Calculated properties

* indium oxyfluoride (Fddd, No. 70): a search for surface states (r²SCAN) (remark: may differ on a face or cut of like energy) surface band gap (semilocal DFT) 2.05 eV
* Cu2InGaTe4 (I-4, No. 82): a search for surface states (r²SCAN) (remark: may differ on a face or cut of like energy) surface band gap (semilocal DFT) 0.62 eV
* marcasite-type ruthenium diphosphide: a search for surface states (r²SCAN) (remark: may differ on a face or cut of like energy) surface band gap (semilocal DFT) 0.00 eV
* Al4SiC4 (Pnma, No. 62): a search for surface states (r²SCAN) (remark: may differ on a face or cut of like energy) surface band gap (semilocal DFT) 0.00 eV
* SrTi2O5 (Pnma, No. 62): a search for surface states (r²SCAN) surface band gap (semilocal DFT) 3.28 eV
* MgIn2N2 (R-3m, No. 166): a search for surface states (r²SCAN) surface band gap (semilocal DFT) 0.54 eV
* LaSnO (P-3m1, No. 164): a search for surface states (r²SCAN, from the crystal's gap and with no slab) (remark: with no slab calculated) surface band gap (semilocal DFT) 0.00 eV
* Th2AsON (P3m1): a search for surface states (r²SCAN) (remark: a learned potential puts a cut that couldn't be used 0.34 J/m² lower) surface band gap (semilocal DFT) 1.01 eV